formula  space group  system  theory  remark  result
CaCu2Sn2  P4/nmm  -  HSEsol+SOC  doubtful: it includes the strain energy of another functional's geometry  total-energy difference E − E_C2/m 37.92 meV/atom
PdPt2Si4  R-3m  -2.4% biaxial strain in the (0001) plane  HSE06  -  DOS within ~0.2 eV of EF 0.255 states/eV per atom